| Formula | System | Functional | Remark | Result |
|---|---|---|---|---|
| reaction Al(C2H5)(hfac)* → Al(C2H5)* + hfac* on Al/Cu-terminated θ-CuAl2(101) | hfac: hexafluoroacetylacetonate | RPBE//rev-vdW-DF2 | the surface itself rearranges | activation energy from the adsorbed reactant 1.24 eV |
| atomic N adsorbate on the Ni₂Al₃(101̄1) surface with Al termination | - | rev-vdW-DF2 | this method missed its lab check | E_form using NH₃ gas and H₂ gas as references -1.27 eV |
| amorphous In-Ga-Zn oxide (In:Ga:Zn = 3:2:1) | Zn atom (neighbours O at 1.92, 2.00, 2.01 and 2.05 Å; nearest metal Ga at 2.99 Å; 2.05 Å from the defect) at an O vacancy with one H 3.4 Å away (charge 0; as H on metal; the missing O was bonded to 1 Ga and 3 Zn; the metals nearest to the vacant site are Zn at 1.7 Å, Ga at 1.8 Å, Zn at 2.0 Å, In at 3.2 Å and Ga at 3.5 Å) | LAK on r2SCAN geometries | a learned potential made the glass; this form is never the stable one in HSE06 | s-channel spin population in the atom's projector augmented-wave sphere -0.003 electrons; p-orbital spin population in the atom's PAW sphere -0.002 electrons; on-site d spin population (PAW sphere) 0.006 electrons |
| the reaction cyclo[C(CH3)CH2CH2CH2CH]* → cyclo[C(CH3)CH2CH2CHCH]* + H* on Si-terminated HfSi(210) (axes b < c < a) | - | rev-vdW-DF2 | - | C-H bond length in the transition state (breaking bond) 1.75 Å; imaginary frequency of the transition state (magnitude, rigid slab) 787 cm⁻¹; q_ads(TS), net Bader charge -0.55 e; zero-point energy correction to the forward activation energy -0.18 eV |
| initially bare α-quartz SiO2(0001), closed by siloxane bridges, after replacing 1.4 O per nm² by S | reaction O(surface) + 1/2 S2(g) → S(surface) + 1/2 O2(g), 1.44 nm² cell | r2SCAN+rVV10 | not checked against measurements | average reaction energy from zero to this coverage 3.32 eV |
| Cl-covered Si(111) at 10.4 Cl atoms/nm², starting from the clean (2×2) reconstruction with adatoms and rest atoms | reaction 1/2 Cl2(g) → Cl(surface), 1.53 nm² cell | r2SCAN+rVV10 | this method missed its lab check on metals; a rebuilt layer, which a real surface needn't reach | average reaction energy from zero to this coverage -2.51 eV; coverage-averaged reaction energy, 7.8 nm⁻² → this coverage -1.90 eV |
| cubic yttrium oxide | Co at the Y position, on the Y site with 6 O neighbours at a mean 2.28 Å, net spin 4 μB at charge 0 and 3 μB at charge -1 | HISS | - | mass-weighted structural difference ΔQ = (Σ mi ΔR_i²)^½ between charge states 0 and -1 1.93 amu^½ Å; maximum displacement of any atom between the q = 0 and q = -1 geometries 0.24 Å |
| gaseous Ga(OMe)3 | name: trimethoxogallium | G0W0@ωB97X-D3(BJ)//ωB97X-D3(BJ) | - | binding energy of occupied level 1, counted from the highest, with levels of like energy grouped 10.5 eV |
| amorphous InZnO_x (In/Zn = 2/1) | O atom (neighbours Zn at 1.96 Å (which has 4 O), In at 2.18 Å (5 O), In at 2.19 Å (6 O), In at 2.20 Å (5 O); 2.42 Å from the defect) at an O vacancy (charge +2; the missing O was bonded to 2 In and 2 Zn; nearest metals Zn at 2.1 Å, In at 2.4 Å, Zn at 2.5 Å, In at 2.7 Å and In at 3.2 Å), 1 eV broadening, energy scale calibrated to ZnO's measured peak | r2SCAN with a full core hole | such values missed their lab check; a learned potential made the glass | O K-edge absorption onset at a cross section of 0.25 Mb 531.51 eV; intensity-weighted mean energy of the O K-edge absorption (528–548 eV) 538.50 eV; energy of the 1st of 3 peaks in the oxygen K-edge X-ray absorption spectrum 534.1 eV; E_peak (O K-edge XAS, 2nd of 3 peaks) 536.2 eV; energy of the 3rd of 3 absorption maxima at the oxygen K edge 538.3 eV |
| thermal ALD of CoSi2 on Co/Si-terminated CoSi2(110) from Co(iPr-amd)2, then Si2H6 | doses: 10 Pa for 2 s then 100 Pa for 10 s, with 5 s purges, iPr-amd: N,N'-diisopropylacetamidinate | a mean-field microkinetic model on rev-vdW-DF2 (worse than guessing on published processes) | this model missed its lab check; the precursor already loosens a ligand as it lands; the model has no sink for the precursor's carbon, so any that stays limits growth; no growth of CoSi2, with solid C favoured; that may be false, as this functional puts deposition too far uphill | net Co atom uptake per ALD cycle at 200 °C 0.00 atoms/nm²; net Si atom uptake per ALD cycle at 200 °C 0.00 atoms/nm²; net Co atom uptake per ALD cycle at 400 °C 0.00 atoms/nm²; net Si atom uptake per ALD cycle at 400 °C 0.00 atoms/nm² |
| bilayer of GaSe-type Ga2SSe (S-Ga-Ga-Se from the bottom) on HfS2 in AbC BaaB stacking | sites lettered from the bottom, anions in capitals, strained to a common lattice | r2SCAN+rVV10 | not checked against measurements | valence-band maximum (VBM) energy referenced to the upper vacuum level, at a fraction 0.17 of the path from Γ to K -6.093 eV; fraction of the VBM state localized on layer 1 from the bottom 11 %; fraction of the VBM state localized on layer 2 from the bottom 89 %; conduction band minimum at M relative to the top vacuum level -4.907 eV; CBM weight on layer 1 from the bottom 99 %; CBM weight on layer 2 from the bottom 1 % |
| hydroxylated rutile SnO₂(110) with 4.7 terminal OH and 4.7 bridging OH per nm² | reaction OH* + MeOH → OMe* + H2O (surface group's replacement), 1.29 nm² cell | ωB97M-V//r2SCAN+rVV10 | not checked against measurements; sensitive to the slab's thickness | adsorption energy of the reactant before it reacts (negative values mean binding) -0.61 eV; reaction energy ΔE, separated reactants → separated products 0.00 eV |
| gaseous Hf(MeCp)Me | name: methyl(methylcyclopentadienyl)hafnium | CCSD(T)//ωB97X-D3(BJ) | not checked against measurements | VIE 6.30 eV; adiabatic ionization potential 5.97 eV; E(neutral) − E(anion) with both at the neutral equilibrium geometry 0.51 eV; adiabatic electron affinity (AEA) 0.57 eV; vertical detachment energy of the anion 0.57 eV |
| sapphire (alumina) | Hf at the Al position paired with Hf at the Al position, charge 0, spin 1, about Ci symmetry, nucleus: O with 2 Al at 1.77 to 1.86 Å and 2 Hf at 2.07 to 2.11 Å, 2.07 Å from the atom with the most spin, mean of 2 alike | r2SCAN on HSE06 geometries | the ground state is unsure | Voronoi atomic spin population ρ 0.110 electrons |
| amorphous GaZnO_x (Ga/Zn = 2/1) | Ga atom (bonded to 4 O; 3.82 Å from the defect) at interstitial H (charge +1; as a hydroxyl; nearest metals Zn at 2.4 Å, Zn at 2.5 Å, Ga at 2.6 Å, Zn at 2.7 Å and Ga at 3.0 Å) | r2SCAN | not checked against measurements; a learned potential made the glass; includes a lasting rearrangement of the glass; without the cell's charged background, about 0.2 eV higher per unit of positive charge; with the core hole its sign may differ | Ga 1s binding energy shift in the initial-state approximation, relative to the Ga mean in the pristine film -0.01 eV; initial-state gallium 1s core-electron binding energy minus that of the same atom without the defect -0.17 eV |
| amorphous In-Ga oxide (In:Ga = 1:5) | O atom (bonded to 3 Ga; 3.41 Å from the defect) at an O vacancy (charge 0; the missing O was bonded to 3 Ga; nearest metals Ga at 1.4 Å, Ga at 1.7 Å, Ga at 2.8 Å, Ga at 3.1 Å and Ga at 3.3 Å) | r2SCAN | not checked against measurements; a learned potential made the glass; includes a lasting rearrangement of the glass; with the core hole its sign may differ | O 1s binding energy shift in the initial-state approximation, relative to the O mean in the pristine film -0.70 eV; initial-state oxygen 1s core-electron binding energy minus that of the same atom without the defect 0.02 eV |